{"compound": "tetragonal Ir₂ZnGe", "space_group": "P4/mmm", "method": "SevenNet-0 (machine-learned potential)", "formation energy from the elements [eV/atom]": -0.20}
{"compound": "cubic Mg₆NPBi₂", "space_group": "Fm-3m", "method": "r²SCAN", "formation energy from the elements [eV/atom]": -0.57}
{"compound": "MgTaRu2", "space_group": "Fm-3m", "method": "PET-OMAD-S (machine-learned potential)", "formation energy from the elements [eV/atom]": -0.32}
{"compound": "Pb3Sn2S2Se3", "space_group": "R3m", "method": "rMS-RPBEl", "formation energy from the elements [eV/atom]": -0.38}